Computed values

[r2SCAN molecular dynamics] rearranged amorphous Si3N4 with NH2 and NH groups, recoil ejection of Si from the surface, individual trajectory of silicon recoiling perpendicularly outward from 3.29 Å below the slab's highest atom, initial kinetic energy 19.35 eV, 4 Si–N bonds to the surface, 0 K, 1.16 nm² cell (remark: a learned potential made the glass): rise of the Si (at 46.57 fs) = 3.52 Å, rise of the Si (at 58.57 fs) = 4.01 Å, rise of the Si (at 73.53 fs) = 4.52 Å, rise of the Si (at 89.9 fs) = 5.02 Å